Calculated properties

formula; symmetry; case; functional; result
ordered MgS₀.₂₅Se₀.₇₅; Pm3̄m; -1.5% strain along the [001] axis, no transverse cell relaxation; PBEsol; "lowest zone-center optical phonon frequency (negative if imaginary) 77.48 cm^-1; average high-frequency dielectric constant 6.381; long-wavelength refractive index n∞ averaged over polarisation directions 2.526"
CoIr3Sb4Te4; R3; +2.4% biaxial strain in the (0001) plane; PET-OMat-S (machine-learned potential); lowest zone-center optical phonon frequency (negative if imaginary) 82.60 cm^-1